Simulation summary

The reaction O-H* + InMe3 → O-InMe2* + CH4 (InMe3 = trimethylindium) at a full inhibitor layer of (dimethylamino)trimethylsilane (bound by SiMe3(NMe2) + H* → SiC3H9* + C2H7N; 2.5 per nm²) on amorphous HfO2 with 6.7 OH per nm² (1.19 nm² cell, gas at 10 Pa) was studied in transition-state theory on optB88-vdW//r²SCAN+rVV10 (remark: not checked against measurements; one patch of a glass that a learned potential made; with estimated vibrations), where its Arrhenius activation energy of the reaction from the adsorbed state at 250 °C equals 0.49 eV, its log10[k(250 °C)/s⁻¹] for the adsorbed precursor state reacting equals 8.5, its lg(k$_{rev}$/s⁻¹), T = 250 °C equals 0.8 and its log10 of the reaction probability at 250 °C equals -6.4.
The reaction Cl* + RuO4 → RuO4Cl* (bound by one of its O in the place of that Cl) on α-cristobalite SiO$_{2}$(101) at a coverage of 4.9 Cl nm⁻² (1.63 nm² cell, gas at 10 Pa) was studied in transition-state theory on ωB97M-V//r²SCAN+rVV10 (remark: r2SCAN+rVV10 missed its lab check on sticking probabilities), where its Arrhenius activation energy of the reaction from the adsorbed state at 250 °C equals 1.52 eV, its log10[k(250 °C)/s⁻¹] for the adsorbed precursor state reacting equals -3.4 and its log10 of the forward turnover frequency in s⁻¹ at 250 °C, neglecting the reverse reaction equals -11.6.
Within transition-state theory on r²SCAN+rVV10, the reaction SiH3(NSi2H6) → SiH2(NSi2H6)* + H* at a full inhibitor layer of aniline (bound by aniline → C6H6N* + ½ H2; 4.5 per nm²) on bare TiN(100) (1.78 nm² cell, gas at 10 Pa) (remark: not checked against measurements; its electronic state is in doubt; with estimated vibrations) is found to have an Arrhenius activation energy of the reaction from the adsorbed state at 250 °C of 1.51 eV, a base-10 logarithm of the Arrhenius A factor for reaction from the adsorbed precursor state in s⁻¹ at 250 °C of 8.5 and a log10[k(250 °C)/s⁻¹] for the adsorbed precursor state reacting of -6.1.
Within transition-state theory on r²SCAN+rVV10, the reaction W-[C4H11Si]* + MoCl5 → W-MoCl4* + [C4H11Si]Cl at a full inhibitor layer of butylsilane (bound by SiH3(nBu) → SiC4H11* + ½ H2; 4.7 per nm²) on clean W(110) (1.48 nm² cell, gas at 10 Pa) (remark: not checked against measurements; from a constrained structure, not a true saddle; the adsorbed precursor is ionized, so this holds only at about one per cell; the top is only an upper limit; the top may be a constrained point on the way into the layer; with estimated vibrations) is found to have an Arrhenius activation energy of the reaction from the adsorbed state at 400 °C of 0.61 eV, a base-10 logarithm of the Arrhenius A factor for reaction from the adsorbed precursor state in s⁻¹ at 400 °C of 11.8 and a log10[k(400 °C)/s⁻¹] for the adsorbed precursor state reacting of 7.2.
Within transition-state theory on rev-vdW-DF2//r²SCAN+rVV10, the reaction CoCp(CO)2 → Co(C5H5)(CO)* + CO* (CoCp(CO)2 = dicarbonyl(cyclopentadienyl)cobalt) at a full inhibitor layer of acetylacetone (enol) (bound by Hacac → C5H7O2* + ½ H2; 2.7 per nm²), less one molecule per cell, on clean Cu(111) (1.48 nm² cell, gas at 10 Pa) (remark: not checked against measurements; an unconfirmed saddle; the inhibitors move aside, over an unknown barrier; with estimated vibrations) is found to have an Arrhenius activation energy of the reaction from the adsorbed state at 250 °C of 0.30 eV, a log10[k(250 °C)/s⁻¹] for the adsorbed precursor state reacting of 10.2, a lg(k$_{rev}$/s⁻¹), T = 250 °C of 9.6 and a log10 of the forward turnover frequency in s⁻¹ at 250 °C, neglecting the reverse reaction of 4.2.
Within transition-state theory on r²SCAN+rVV10, the reaction [C4H10O3Si]H* + HfCp(NMe2)3 → [C4H10O3Si]Hf(C5H5)(NMe2)2* + HNMe2 (HfCp(NMe2)3 = (cyclopentadienyl)tris(dimethylamido)hafnium) at a full inhibitor layer of butyltrihydroxysilane (bound by Si(nBu)(OH)3 → SiC4H11O3* + ½ H2; 5.1 per nm²), less one molecule per cell, on bare Ru(0001) (1.57 nm² cell, gas at 10 Pa) (remark: not checked against measurements; an unconfirmed saddle; the reference layer relaxed to a lower form; with estimated vibrations) is found to have an Arrhenius activation energy of the reaction from the adsorbed state at 250 °C of 1.35 eV, a base-10 logarithm of the Arrhenius A factor for reaction from the adsorbed precursor state in s⁻¹ at 250 °C of 8.4, a log10[k(250 °C)/s⁻¹] for the adsorbed precursor state reacting of -4.7 and a log10 of the reaction probability at 250 °C of -17.8.